DFT results

r2SCAN-L gives L12 PdCu<sub>3</sub> in Pm-3m (3 GPa) a N(E) within ~0.2 eV of E<sub>F</sub> of 0.378 states/eV per atom and an average v<sub>F</sub> of 7.014 10⁵ m/s. HSE06+D3(BJ) predicts that ZrAuCl<sub>6</sub> in P-1 has a N(E) within ~0.2 eV of E<sub>F</sub> of 0.517 states/eV per atom.